At the PBEsol ΔSCF on r2SCAN+rVV10 geometries level, a surface Hf atom (bonded to 6 O, and to F of the adsorbate; 1.9 Å below the adsorbate-free surface's top heavy atom; one of 2 alike) beside reacted NF3 (split into FNO (with O from the slab, with no bond to the surface) and 2 × F (on Hf)) on HfO2(-111) (monoclinic, hydroxylated, 2.3 terminal OH + 2.3 bridging OH + 2.3 H2O per nm²) (surface concentration Γ = 0.76 nm⁻²) (remark: its lab check passed, but had no case like this; other products may be lower; less sure for a transition metal in a compound) shows a ΔBE(Hf 4f7/2) vs. the substrate peak of 0.13 eV.